First-principles data

tetragonal Au2PtMg3 (P4/mmm, #123), (110) surface, 4.5-Å-thick slab by HSE12s (remark: doubtful) -> work function φ 3.8 eV